Simulation summary

| compound | system | theory | remark | E_ads of the molecule (negative = bound) [eV] |
|---|---|---|---|---|
| methylated amorphous SiO2 with 2.8 × 10¹⁴ Si-CH3/cm² and 1.4 × 10¹⁴ OH/cm² (SiOCH model) | dichlorodimethylsilane adsorbed, 1.45 nm² cell | optB88-vdW//r²SCAN+rVV10 | not checked against measurements; one patch of a glass that a learned potential made; the slab may have a lower form | -0.77 |
| amorphous TiO2 film surface with an areal OH density of 4.1/nm² | MoOCl4 adsorbed, 1.46 nm² cell | ωB97M-V//r²SCAN+rVV10 | not checked against measurements; one patch of a glass that a learned potential made | -1.28 |
| amorphous HfO2 film surface with an areal OH density of 6.7/nm² | acetic acid adsorbed, 1.19 nm² cell | optB88-vdW//r²SCAN+rVV10 | not checked against measurements; one patch of a glass that a learned potential made | -1.29 |
| amorphous Si3N4 surface with 4.3 NH2 nm⁻² and 4.3 NH nm⁻² | bis(cyclopentadienyl)ruthenium adsorbed on a full inhibitor layer of acetylacetone (enol) (bound by Hacac + NH2* → C5H7O2* + NH3; 3.4 per nm²), 1.16 nm² cell | rev-vdW-DF2//r²SCAN+rVV10 | not checked against measurements; one patch of a glass that a learned potential made; the slab has a lower form | -0.55 |
| bare W(110) | (cyclopentadienyl)tris(dimethylamido)hafnium adsorbed on a full inhibitor layer of thiophene (bound by thiophene → C4H4S*; 2.7 per nm²), less one molecule per cell,, 1.48 nm² cell | optB88-vdW//r²SCAN+rVV10 | not checked against measurements; its electronic state is in doubt | -1.15 |
| bare Ru(0001) | tetrakis(dimethylamido)titanium adsorbed on a full inhibitor layer of butanethiol (bound by BuSH → C4H9S* + ½ H2; 5.7 per nm²), 1.57 nm² cell | r²SCAN+rVV10 | not checked against measurements | -0.62 |
| amorphous Al2O3 film surface with an areal OH density of 7.2/nm² | MoO2Cl2 adsorbed on a full inhibitor layer of acetylacetone (enol) (bound by Hacac + OH* → C5H7O2* + H2O; 3.6 per nm²), 1.11 nm² cell | r²SCAN+rVV10 | not checked against measurements; one patch of a glass that a learned potential made; the slab has a lower form | -0.42 |
| Mo native oxide, modeled as a-MoO3 with 4.1 OH/nm² | H2O adsorbed on a full inhibitor layer of acetylacetone (enol) (bound by Hacac + OH* → C5H7O2* + H2O; 4.1 per nm²), 1.46 nm² cell | rev-vdW-DF2//r²SCAN+rVV10 | r2SCAN+rVV10 missed its lab check on layers' densities and losses; includes a rearrangement of the surface; one patch of a glass that a learned potential made; the inhibitor has turned some surface atoms into loose molecules, and may etch | -0.89 |
| pristine Cu(111) | NH3 adsorbed on a full inhibitor layer of acetylacetone (enol) (bound by Hacac → C5H7O2* + ½ H2; 2.7 per nm²), 1.48 nm² cell | RPBE//r²SCAN+rVV10 | r2SCAN+rVV10 missed its lab check on layers' densities and losses; includes a rearrangement of the surface | 0.15 |
| bare TiN(100) | MoO2Cl2 adsorbed on a full inhibitor layer of diethyl sulfide (bound by Et2S → C2H5S* + C2H5*; 2.2 per nm²), 1.78 nm² cell | r²SCAN+rVV10 | not checked against measurements | -3.03 |
| H-terminated Co(0001) with one H atom in every fcc hollow | (dimethylamino)trimethylsilane adsorbed, 0.84 nm² cell | optB88-vdW//r²SCAN+rVV10 | not checked against measurements | -0.77 |
| pristine Pt(111) | butanal adsorbed, 1.07 nm² cell | optB88-vdW//r²SCAN+rVV10 | not checked against measurements; its electronic state is in doubt | -0.68 |
| a-Si2N2O with NH2, OH and NH surface densities of 1.7, 3.4 and 3.4 nm⁻² | BCl3 adsorbed, 1.18 nm² cell | rev-vdW-DF2//r²SCAN+rVV10 | not checked against measurements; includes a surface proton's move; one patch of a glass that a learned potential made; the slab has a lower form | -1.46 |
| bare Mo(110) | MoCl5 adsorbed on a full inhibitor layer of benzenethiol (bound by PhSH → C6H5* + S* + ½ H2; 2.0 per nm²), less one molecule per cell,, 1.54 nm² cell | optB88-vdW//r²SCAN+rVV10 | not checked against measurements | -6.17 |
| amorphous Ta2O5 film surface with an areal OH density of 4.7/nm² | tricarbonyl(trimethylenemethane)ruthenium adsorbed on a full inhibitor layer of acetic acid (bound by AcOH + OH* → C2H3O2* + H2O; 3.9 per nm²), 1.27 nm² cell | optB88-vdW//r²SCAN+rVV10 | not checked against measurements; one patch of a glass that a learned potential made; the slab has a lower form | -1.02 |
| H-terminated Si(100)-(2×1), one H per surface dimer atom | HfI4 adsorbed, 1.18 nm² cell | r²SCAN+rVV10 | not checked against measurements | -0.46 |